Calculated properties

Compound, System, Theory, Remark, Result
amorphous InGaZnO4 of low density (5.53 g/cm³), "O atom (bonded to 2 Ga and 1 Zn; 2.37 Å from the defect) at an O vacancy holding two H (charge +2; as one H on metal and a hydroxyl; the missing O was bonded to 1 In and 2 Ga; nearest metals Ga at 1.7 Å, In at 2.2 Å, Ga at 2.5 Å, Zn at 3.0 Å and Ga at 3.5 Å)", HSE06 on r2SCAN geometries, such values missed their lab check; a learned potential made the glass, C_Q (e²qQ/h) of ¹⁷O 4.92 MHz
diamond cubic Si, "hydrogen interstitial complexed with bismuth on a lattice site, most stable geometry for each charge state", DD-r2SCAN, -, lowest eigenvalue of the elastic dipole tensor in charge state 0 (positive for lattice expansion) 9.8 eV; second-largest principal component of the elastic dipole tensor for charge state 0 (positive if the defect expands the lattice) 9.8 eV; maximum eigenvalue of the elastic dipole tensor Pij for q = 0 (positive = expansive) 11.9 eV
polar orthorhombic (space group No. 29) Hf0.5Zr0.5O2 co-substituted with La (6.25% of cation sites) and Sc (6.25% of cation sites) plus compensating O-site vacancies (3.12% of O sites), "stress-free, Hf14Zr14La2Sc2O62 SQS supercell, one configuration", LDA, the polar phase is strongly distorted, "mean static dielectric constant at fixed strain 26.1; κ along the long axis a (static, fixed strain) 21.8; static dielectric constant along b at fixed strain 26.7; static dielectric constant along the polar c axis at fixed strain 29.6"
"gaseous TaI5, the monomer of Ta2I10", "from the crystal with space group P-1, 1 formula unit per primitive cell, hypothetical packing copied from the Nb analogue", rev-vdW-DF2, -, dipole moment μ 0.02 D; lowest vibrational frequency in the harmonic approximation 23 cm^-1
Al/Rh-terminated RhAl(110) with adsorbed CH3CHNCH3, -, optB88-vdW//rev-vdW-DF2, the same calculation in rev-vdW-DF2 missed its lab check, "Ead (negative = bound) -1.16 eV; E_form (ref. CH4(g), NH3(g), H2(g)) 2.25 eV"
single Pb adatom on suspended graphene with a Stone–Wales (55-77) defect, -, rev-vdW-DF2 on r2SCAN+rVV10 geometries, not checked against measurements, barrier to cross the sheet from its landing position 8.38 eV
the reaction Ti(CH3CH(CH3)O)4(g) + 3/2 [Al(N(CH3)2)3]2(g) → Al3Ti(s) + 4 CH3C(CH3)O(g) + 9 CH3NCH2(g) + 13/2 H2(g), -, ωB97M-V with measured sublimation enthalpies and rev-vdW-DF2's formation energy of the solid, this method missed its lab check, enthalpy change of the reaction at 298 K 20.38 eV
Ruddlesden-Popper phase Sr3Ti2O7 with 2 Pb substituted for Sr in a cell of 2 formula units, "lowest arrangement found, stress-free, space group P-1, the ideal Ruddlesden-Popper cell's axes a ≤ b", r2SCAN+rVV10, this method missed its lab check, soft-mode frequency (E ∥ a) 117 cm^-1; wavenumber of the soft transverse optical phonon polarised along b 147 cm^-1; c-axis soft-mode frequency 72 cm^-1; ratio of the soft-mode dielectric strength to the ionic permittivity along a 0.63; soft-mode fraction of the ionic dielectric constant along b 0.41; soft-mode fraction of the ionic dielectric constant along c 0.25
zinc blende AlN co-doped with 25% Mg and 8.33% Mo on the cation sites, "stress-free, Al32Mg12Mo4N48 SQS supercell, one configuration", LDA, not checked against measurements, total energy difference with respect to the wurtzite phase 6.0 meV per formula unit
clean InN (10-10), "reaction Mg (adatom) + In (top layer) → Mg (top layer) + In (adatom) (an adatom's exchange into the top layer), 1.61 nm² simulation cell", r2SCAN+rVV10, not checked against measurements, "reaction energy -0.83 eV; E_rxn to the product, at the best site located -1.18 eV"
amorphous In-Ga-Zn oxide (In:Ga:Zn = 3:1:2), "O atom (bonded to 2 In and 2 Zn; 3.95 Å from the defect) at interstitial H (charge +1; as a hydroxyl; nearest metals In at 2.6 Å, In at 2.7 Å, Ga at 2.9 Å, In at 3.0 Å and Ga at 3.1 Å)", HSE06 on r2SCAN geometries, such values missed their lab check; a learned potential made the glass, C_Q (e²qQ/h) of ¹⁷O -2.91 MHz
thermal Ru ALD on Ru(0001) using Ru(C6H6)(TMM) followed by NH3, "doses: 10 Pa for 2 s then 100 Pa for 10 s, with 5 s purges, tmm: trimethylenemethane", a mean-field microkinetic model on r2SCAN+rVV10//rev-vdW-DF2 (worse than guessing on published processes), "this model missed its lab check; the model has no sink for the precursor's carbon, so any that stays limits growth; no growth of Ru, with solid C favoured; that may be false, as this functional puts deposition too far uphill", net growth per cycle (GPC) of Ru at 100 °C 0.00 atoms/nm²; net growth per cycle (GPC) of Ru at 200 °C 0.00 atoms/nm²; net growth per cycle (GPC) of Ru at 300 °C 0.00 atoms/nm²; net growth per cycle (GPC) of Ru at 400 °C 0.00 atoms/nm²